Crystal & Space group & Method & Remark & Maximum zone-center phonon frequency (no LO-TO splitting) [1/cm] \\
\hline
tetragonal In3Ga2Te3Se2 & I4/mmm, No. 139 & r2SCAN & without LO-TO splitting & 141 \\
CsLaTe2 & R-3m & SevenNet-0 (machine-learned potential) & without LO-TO splitting & 112 \\
Ba2RhNi & R3m & PET-OMat-S (machine-learned potential) & without LO-TO splitting & 189 \\
Mg3Au2Zn4 & C2/m & PET-MAD-S 1.6 (machine-learned potential) & without LO-TO splitting & 273 \\
triclinic Si2Te2I & P-1, No. 2 & rVV10 & without LO-TO splitting & 482 \\
orthorhombic Pt6Ni5Zn & Immm, No. 71 & PET-OMat-S (machine-learned potential) & without LO-TO splitting & 230 \\
Zn4SSe2Te & R3m & MACE-MPA-0 (machine-learned potential) & without LO-TO splitting & 291 \\
orthorhombic Pt3Sn2 & Pnma, No. 62 & PBEsol & without LO-TO splitting & 224 \\
tetragonal MgLa3Y2 & P4/mmm, No. 123 & MACE-MPA-0 (machine-learned potential) & without LO-TO splitting & 185 \\
monoclinic TaPd3 & P21/m, No. 11 & PBEsol & without LO-TO splitting & 230 \\
triclinic La8CuSn2 & P-1, No. 2 & PET-OMAD-S (machine-learned potential) & without LO-TO splitting & 161 \\
trigonal YScSb2 & P-3m1, No. 164 & MACE-MPA-0 (machine-learned potential) & without LO-TO splitting & 216 \\
tetragonal GaNbO4 & I41md, No. 109 & PBEsol & without LO-TO splitting & 825 \\
monoclinic Hg2Zn2STe3 & Cm, No. 8 & SevenNet-l3i5 (machine-learned potential) & without LO-TO splitting & 248 \\
rhombohedral Y3C2 & R-3m, No. 166 & SevenNet-l3i5 (machine-learned potential) & without LO-TO splitting & 456 \\
hexagonal Al2PAs & P-6m2, No. 187 & r2SCAN & without LO-TO splitting & 416 \\
Sr2FeNbO6 & P21/c & PET-OMat-S (machine-learned potential) & not the ground state; doubtful; without LO-TO splitting & 841 \\
orthorhombic HfCrAl4 & Pmma, No. 51 & PBEsol & without LO-TO splitting & 474 \\
trigonal HfTa2NbN4 & P3m1, No. 156 & PBEsol & without LO-TO splitting & 664 \\
triclinic Pt4Cu5Ge & P-1, No. 2 & PET-OMat-S (machine-learned potential) & without LO-TO splitting & 218 \\
BaMgGa3 & I-4m2 & r2SCAN & without LO-TO splitting & 232 \\
rhombohedral Mn2Fe2Co & R-3m, No. 166 & r2SCAN & without LO-TO splitting & 301 \\
monoclinic IrSbP & P21/c, No. 14 & PET-OMat-S (machine-learned potential) & without LO-TO splitting & 456 \\
MgCd3S2Se2 & R3m & MACE-MPA-0 (machine-learned potential) & without LO-TO splitting & 305 \\